When Cr2Ir3Zn (P4/mmm) is calculated with PBEsol, the enthalpy of formation is -0.2 eV/atom.